Rb2GeOSe2 (#2) was studied in r2SCAN+rVV10, where its nearest neighbours (Ge–O) equals 1.84 Å, its nearest neighbours (Ge–Se) equals 2.29 Å and its nearest neighbours (Rb–O) equals 2.76 Å.

Within r2SCAN, CaNiPN (#129) is found to have a nearest neighbours (P–N) of 1.64 Å, a nearest neighbours (Ni–P) of 2.22 Å and a nearest neighbours (Ca–N) of 2.37 Å.